Simulation summary

Within harmonic transition-state theory on rev-vdW-DF2, the reaction Ti(CH3)2Cp2* + H* → Ti(CH3)2(Cp)* + CpH* on Si-terminated C54-TiSi2(111) precovered with 13.2 H per nm² (1.82 nm² cell) (remark: this method missed its lab check on clean surfaces' barriers; the surface itself rearranges; the layer rearranges into a lower form than its reference; the layer has a lower arrangement that the search missed; the search may have missed a lower arrangement of the layer; may include a further rebuilding of the surface; only an estimate, as no saddle converged; may be too fast, as any rise to the separated fragments isn't counted) is found to have a base-10 logarithm of the per-site forward rate constant in s⁻¹ at 200 °C and unit coverages of -4.4, a base-10 logarithm of the per-site forward rate constant in s⁻¹ at 300 °C and unit coverages of -1.2 and a base-10 logarithm of the per-site forward rate constant in s⁻¹ at 400 °C and unit coverages of 1.0. [Rh(C2H3N3)(H2O)5]³⁺ in aqueous solution (octahedral, singlet, ligand bound by 1 ring N, protonated at ring N; ligand, in any protonation state: 1,2,4-triazole) was studied in B3LYP-D4/C-PCM with no outer waters, where its largest harmonic wavenumber equals 3768 1/cm. the formation of solid MoSi2 from Mo(PF3)6(g), 2 SiCl4(g) and 4 H2(g) with release of 6 PF3(g) and 8 HCl(g) was studied in optB88-vdW//rev-vdW-DF2 (remark: this method missed its lab check, putting depositions too far uphill), where its ΔEel for the reaction equals 8.30 eV, its Gibbs free energy of reaction at 200 °C and 1 bar partial pressure of each gas equals 2.31 eV, its Gibbs free energy of reaction at 300 °C and 1 bar partial pressure of each gas equals 1.14 eV and its Gibbs free energy of reaction at 400 °C and 1 bar partial pressure of each gas equals 0.00 eV. Within rev-vdW-DF2, an ordered monolayer of the carboxylic acid C13H26O2 (R-COOH → RCOO* + ½ H2, R = dodecyl) on clean copper (110) surface (4.46 molecules per nm², 2 per cell) (remark: not checked against measurements) is found to have a work function Φ of the uncoated substrate of 4.73 eV. Within HSE06-D3//r2SCAN+rVV10, hexafluorobutadiene adsorbed on α-cristobalite SiO2(101) with 4.9 F per nm² (coverage 0.61 per nm², intact) (remark: not checked against measurements) is found to have an adsorption energy (negative if bound) of -0.36 eV. An O atom (bonded to 2 Ga and 1 Zn; 3.11 Å from the defect) at interstitial H (charge -1; as a hydroxyl; nearest metals Ga at 2.4 Å, Ga at 2.5 Å, Ga at 2.6 Å, Ga at 2.8 Å and Zn at 3.0 Å) in amorphous ternary oxide containing gallium and zinc in a mole ratio of 2 to 1 was studied in r²SCAN (remark: such values missed their lab check; a learned potential made the glass; metals trap two of the electrons; includes a lasting rearrangement of the glass), where its ¹⁷O quadrupole coupling constant (C_Q) equals 5.21 MHz and its quadrupolar asymmetry parameter ηQ equals 0.76. CH3NH(ads) → CH2NH(ads) + H(ads) on Al-terminated D023-ZrAl3(110) was studied in rev-vdW-DF2 (remark: not checked against measurements), where its reaction energy with each species adsorbed separately equals 0.93 eV. a shorted capacitor of tetragonal (P4mm) PbZr0.5Ti0.5O3 (001) between VN(001) electrodes (17 cation planes thick, ending in (Zr,Ti)O2, ordered alloy, rock-salt VN strained to fit the film, abrupt single-domain model) was studied in RPBE on r2SCAN+rVV10 geometries (remark: not checked against measurements; sensitive to spin; carriers spilled into the film in r2SCAN+rVV10, so barriers and fields reflect a pinned band edge, not the interface), where its out-of-plane electric field in the film (negative when opposite to the polarization) equals -2.1 MV/cm. A surface Ni atom (bonded to 9 Ni, and to Mo of the adsorbate; 0.1 Å below the adsorbate-free surface's top heavy atom) beside reacted MoO2Cl2 (split into ClMoO2 (on Ni) and Cl (on Ni)) on bare Ni(111) (coverage 1.20 per nm²) was studied in PBEsol ΔSCF on r2SCAN+rVV10 geometries (remark: its lab check passed, but had no case like this; its calibration, in a metal, may not carry over; other products may be lower; about the mean of a spin-split line), where its Ni 2p3/2 core-level binding energy relative to EF (calibrated against one experimental peak) equals 852.68 eV. Within LDA, polar orthorhombic (Pca21) Hf0.25Zr0.75O2 with Mg on 6.25% of the cation sites and compensating vacancies on 3.12% of the O sites (stress-free, one quasi-random Zr23Hf7Mg2O62 cell, uniform polarization reversal with oxygen crossing the cation planes, through Pbcm) (remark: not checked against measurements) is found to have an energy barrier for polarization reversal of 145.8 meV per formula unit, an energy of the switched state relative to the initial state, with the dopant sites unchanged of 16.0 meV per formula unit and a half the switched polarization along c of 69.6 μC cm⁻². the surface dissociation step SiF2I2* + * → SiF2I* + I* on Si/Ti-terminated Ti5Si3(0001) was studied in r2SCAN+rVV10//rev-vdW-DF2 (remark: the same calculation in rev-vdW-DF2 missed its lab check; run without spin, with rev-vdW-DF2's change with spin added; the program warned about an electronic state; an adsorbate has partly split; it probably has a faster way to split), where its energy barrier for the surface reaction from the adsorbed initial state equals 0.16 eV. Within rev-vdW-DF2, the band of the bend of OH bonded to Al and In (one mode per cell) at the reacting site before the step O-H* + O-AlMe2* → (O)2AlMe* + CH4 (earlier: AlMe3 monomer binds at O-H and loses Me as CH4) on a-InGaZnO4 terminated by OH at an areal density of 6.9 nm⁻² (1.2 nm² cell) (remark: not checked against measurements; one small patch, and a learned potential made the glass) is found to have a per-cell infrared absorption intensity for light polarized normal to the surface of 59 km/mol. Within r2SCAN on HSE06 geometries, F on O's site next to F on O's site in HfO2 (Pca21) (charge +1, spin 1/2, on the O site with 3 Hf at a mean 2.10 Å and the O site with 3 Hf at a mean 2.10 Å, about C1 symmetry, nucleus: O with 4 Hf at 2.12 to 2.22 Å, 2.12 Å from the atom with the most spin) (remark: this charge is never the stable one; the electron may be partly the host's own) is found to have an electric quadrupole interaction constant eQV_zz/h of O-17 of 0.90 MHz and a Voronoi atomic spin population ρ of 0.096 electrons. Within PBEsol on r2SCAN+rVV10 geometries, perovskite CaTiO3 with 1 La for Ca and 1 Li for Ca in 8 formula units (lowest arrangement found, stress-free, space group Pm, pseudocubic axes a ≤ b ≤ c) (remark: not checked against measurements) is found to have a site-averaged aa component of the O Born effective charge tensor of -3.09 e, an average Z*bb(O) of -3.07 e and a mean oxygen Born dynamical charge along c of -2.96 e. Within LAK with a full core hole on r2SCAN geometries, an O atom (neighbours Ga at 1.83 Å (which has 4 O), Zn at 1.97 Å (3 O), In at 2.13 Å (4 O); 2.75 Å from the defect) at an O vacancy (charge 0; the missing O was bonded to 2 In and 1 Zn; nearest metals In at 1.7 Å, In at 1.9 Å, Zn at 2.0 Å, Zn at 2.9 Å and Ga at 3.6 Å) in amorphous In-Ga-Zn oxide (In:Ga:Zn = 2:1:2) (1 eV broadening, energy scale calibrated to ZnO's measured peak) (remark: not checked against measurements; a learned potential made the glass) is found to have an O K-edge absorption cross section at the 1st of 3 peaks of 0.95 Mb, an O K-edge absorption cross section at the 2nd of 3 peaks of 1.15 Mb and an O K-edge NEXAFS cross section at the 3rd of 3 maxima of 0.36 Mb. Within r2SCAN+rVV10, the band of the O-H stretch of OH bonded to two Al (2 modes per cell) at the reacting site after the step O-SiMe3* + ZnEt2 → O-ZnEt* + SiMe3Et (earlier: SiMe3(NMe2) binds at O-H and loses NMe2 as HNMe2) on hydroxylated α-Al2O3(0001), with 15.3 bridging OH per nm² (1.4 nm² cell) (remark: not checked against measurements; the product may have lower forms) is found to have a per-cell infrared absorption intensity for light polarized normal to the surface of 22 km/mol.